## ScZr2Sb (I-4)
r²SCAN results
cell volume per atom: 23.3 Å³ per atom